| Formula | Space group | System | Method | Remark | Calculated gap between filled and empty levels [eV] |
|---|---|---|---|---|---|
| Ge2Si | C2/m | neutral Ge vacancy (site 3 of 4), 36-atom cell | AM05 | - | 0.000 |
| Ge7Si | #38 | neutral Ge vacancy defect (Vac_Ge) (site 2 of 5), simulation box of 32 atoms | DFT-PBE | - | 0.000 |
| In2CS | R3m | Hg substituting for In (3-fold site), 12.5% Hg | vdW-DF | - | 0.000 |
| Al2Ga3NP4 | #160 | S on the P site (S_P) (site 3 of 4), S doping level: 6.25% | DFT-r2SCAN | - | 0.000 |
| Ag2GeWSe6 | #146 | neutral Ag vacancy defect (Vac_Ag) (site 2 of 2), simulation box of 30 atoms | rev-vdW-DF2 | - | 0.000 |
| In2Ga2SSe3 | P3m1 | Cd substituting for Ga (site 2 of 2), 1 in 8 | DFT (LDA) | doubtful: the moment doesn't fit the electron count, so bands are partly filled on this k-mesh | 0.000 |
| Cd2SSe | #156 | neutral Se vacancy defect (Vac_Se) (site 1 of 2), simulation box of 32 atoms | revPBE | - | 1.386 |
| Cd2SeTe | #156 | S on the Se site (S_Se) (site 3 of 3), substitution level 1/9 | DFT-PBE | - | 0.079 |
| germanium monosulfide | #160 | Sb on the Ge site (Sb_Ge), Sb doping level: 12.5% | DFT-PBE | - | 0.000 |
| zinc-blende hafnium carbide | #216 | - | DFT-PBEsol | - | 0.185 |
| 2H-molybdenum disulfide | - | Fe on the Mo site (Fe_Mo), +0.75% biaxial strain in the (0001) plane, 1/8 doping | r2SCAN+rVV10 | - | 0.098 |
| In2SrAs2 | #194 | - | DFT-PBEsol | - | 0.034 |
| In2B2AsP3 | #6 | - | DFT-PBEsol | - | 0.000 |
| InGaSeTe | R3m | Pb substituting for Ga, 25% Pb | r2SCAN+D3(BJ) | - | 0.000 |
| NbTaSb2 | #44 | Se on the Sb site (Se_Sb) (next to 4 Nb and 2 Ta), Se doping level: 25% | DFT-PBE | - | 0.000 |
| SnSi3Ge4 | #38 | neutral interstitial H atom (H_i), simulation box of 32 atoms | DFT-PBE | - | 0.000 |